Computed values

Task: estimate the transition-state theory on optB88-vdW//r2SCAN+rVV10 result for the reaction [C4H9S]* + Hf(NMe2)4 → NMe2* + [C4H9S]Hf(NMe2)3 (Hf(NMe2)4 = tetrakis(dimethylamido)hafnium) at a full inhibitor layer of butanethiol (bound by BuSH → C4H9S* + ½ H2; 6.1 per nm²) on W (110), bare (surface cell area 1.48 nm², p = 10 Pa) (remark: not checked against measurements; an inhibitor lifts off the surface, over an unknown barrier; from a constrained structure, not a true saddle; the final products' energy is unknown; with estimated vibrations).
Answer: log10 of net reaction events per site per second at 150 °C, disregarding competing reactions -94.5, log10 of net reaction events per site per second at 250 °C, disregarding competing reactions -77.7 and log10 of net reaction events per site per second at 350 °C, disregarding competing reactions -66.3

Task: estimate the transition-state theory on optB88-vdW//r2SCAN+rVV10 result for the reaction TiI4 → TiI3* + I* at a full inhibitor layer of aniline (bound by aniline → C6H6N* + ½ H2; 1.9 per nm²) on Ru (0001), bare (surface cell area 1.57 nm², p = 10 Pa) (remark: not checked against measurements; from a constrained structure, not a true saddle; other bonds change too; the inhibitors move aside, over an unknown barrier; with estimated vibrations).
Answer: log10 of net reaction events per site per second at 250 °C, disregarding competing reactions 4.0, log10 of net reaction events per site per second at 400 °C, disregarding competing reactions 3.9 and log10 of net reaction events per site per second at 550 °C, disregarding competing reactions 3.9

Task: estimate the transition-state theory on optB88-vdW//r2SCAN+rVV10 result for the reaction O-H* + HfCl4 → O-HfCl3* + HCl at a full inhibitor layer of ethanol (bound by EtOH + OH* → C2H5O* + H2O; 3.4 per nm²) on amorphous MoO$_3$ surface bearing 4.1 OH groups per square nanometer, a model of the native oxide on Mo metal (surface cell area 1.46 nm², p = 10 Pa) (remark: not checked against measurements; a structure isn't fully relaxed; from a constrained structure, not a true saddle; one patch of a glass that a learned potential made; the separated products may be too high; with estimated vibrations).
Answer: log10 of net reaction events per site per second at 150 °C, disregarding competing reactions -1.1, log10 of net reaction events per site per second at 250 °C, disregarding competing reactions 2.2 and log10 of net reaction events per site per second at 350 °C, disregarding competing reactions 3.8

Task: estimate the transition-state theory on r2SCAN+rVV10 result for the reaction AlEt3 → C6H14Al* + H* (by C-H scission; AlEt3 = triethylaluminium) at a full inhibitor layer of aniline (bound by aniline → C6H6N* + ½ H2; 5.4 per nm²), less one molecule per cell, on Cu (111), bare (surface cell area 1.48 nm², p = 10 Pa) (remark: not checked against measurements; assumes that the H is carried off; with estimated vibrations).
Answer: log10 of net reaction events per site per second at 150 °C, disregarding competing reactions -4.6, log10 of net reaction events per site per second at 250 °C, disregarding competing reactions -3.9 and log10 of net reaction events per site per second at 350 °C, disregarding competing reactions -3.4